Simulation summary

Formula	Symmetry	System	Theory	Remark	N(E) within ~0.4 eV of E_F [states/eV per atom]
NbWS2Se2	P3m1, #156	Cr_W center, 1/4 substitution	GFN1-xTB (tight binding)	doubtful: it relaxed to a cell whose proportions differ from the given one's by over 8%	0.577